DFT results

* SnTaS₂ (space group #194): r2SCAN absorption of a small sphere in water (400 to 700 nm) 20 μm²/μm³, absorption of a small sphere in water (700 to 1350 nm) 6.2 μm²/μm³